{"compound": "erbium-doped wurtzite AlN (4.17% of cation sites)", "system": "no applied stress, one quasirandom Al46Er2N48 supercell, single-domain homogeneous reversal by way of the h-BN-type structure", "method": "r²SCAN+rVV10", "mean travel of the anions relative to the cations [Å]": 1.176, "effective charge of an anion over its travel [e]": -2.97}
{"compound": "alpha-quartz silicon(IV) oxide", "space_group": "P3221", "system": "Cu_i, total spin moment of 1 μB in the 0 charge state and 0 μB in the -1 charge state, with a metastable structure in the 0 charge state", "method": "DFT-r2SCAN", "remark": "one charge is never the lowest (negative U)", "mass-weighted displacement ΔQ between the charge states (0/-1) [amu^½ Å]": 4.07, "largest displacement of an atom between the charge states (0/-1) [Å]": 0.35}
{"compound": "amorphous Al2O3 surface at a coverage of 7.2 OH per nm²", "system": "surface O atom (bonded to 3 Al, and to Hf of the adsorbate; 1.8 Å below the adsorbate-free surface's top heavy atom) beside intact adsorbed HfCl4, surface concentration Γ = 0.90 nm⁻²", "method": "r²SCAN on r²SCAN+rVV10 geometries", "remark": "one small patch, and a learned potential made the glass; the surface is metastable, as it has a lower form; a bond of the surface opens", "Bader charge of O (ground state) [e]": -1.60, "Bader charge of O (with the core hole, counting its charge) [e]": -0.94}
{"compound": "Al(111) with one top-layer Al atom replaced by Si", "method": "rev-vdW-DF2", "height of Si above the clean surface's top atoms [Å]": -0.22, "displacement of Si from the lattice site [Å]": 0.22, "distance from Si to the nearest Al [Å]": 2.74, "Bader charge of Si [e]": -1.18, "largest displacement of a host atom [Å]": 0.04}